DFT results

orthorhombic CaMgO6Sn2 in Pmn21 by B1WC → computed bandgap energy 3.82 eV